{"formula": "FeGaGe", "sg": "F-43m", "xc": "vdW-DF3-opt2", "remark": "without LO-TO splitting", "highest optical phonon frequency at Γ [1/cm]": 213}
{"formula": "α-Mg2C3", "case": "biaxially strained by -1.2% in the (001) plane", "xc": "vdW-DF", "energy relative to the unstrained structure [meV atom⁻¹]": 2.389, "average of the two in-plane principal stresses (tension taken as positive) [GPa]": -2.409}
{"formula": "Zr2As2S", "sg": "I4/mmm", "xc": "r2SCAN", "ΔE_f [eV/atom]": -1.03}
{"formula": "chalcopyrite AgInS2", "sg": "I-42d", "xc": "HSE06", "ΔE_f [eV/atom]": -0.56}
{"formula": "MgLaNO", "sg": "P4/mmm, tetragonal", "xc": "HSE06", "calculated minimum direct band gap [eV]": 1.644}
{"formula": "CdHgZnSe3", "sg": "P3m1, trigonal", "xc": "PBEsol", "remark": "without LO-TO splitting", "highest optical phonon frequency at Γ [1/cm]": 215}
{"formula": "CsAuZnSe2", "sg": "Cmme", "case": "+2.25% shear strain between [001] and [100]", "xc": "PBEsol", "ε_s": 11.0}
{"formula": "Cd2Hg2Se3S", "sg": "C2, monoclinic", "xc": "r2SCAN", "highest Γ-point phonon frequency of the simulation cell [1/cm]": 262.0, "E_mix (ref. CdHgSe2 and CdHgS2, both I-42d) [meV atom⁻¹]": 2.462}